r²SCAN run on NbAl3 (I4/mmm, no. 139), P interstitial defect, under 1 bar each of PH3 and H2, if no compound forms (remark: not checked against measurements) finished: log10 of the phosphorus solubility (atoms per host atom) at 100 °C = -54.4, log10 of the phosphorus solubility (atoms per host atom) at 400 °C = -29.8, log10 of the phosphorus solubility (atoms per host atom) at 800 °C = -18.2